{"formula": "bixbyite In₂O₃", "sg": "Ia3̄, no. 206", "case": "indium-site molybdenum (MoIn), charge state +1, S = 1, In site with 6 O neighbors at 2.19 Å on average, approximate C2 symmetry", "xc": "r2SCAN on HSE06 geometries", "spin population summed over all In atoms [electrons]": 0.08, "spin population summed over all Mo atoms [electrons]": 1.58, "spin population summed over all O atoms [electrons]": 0.34}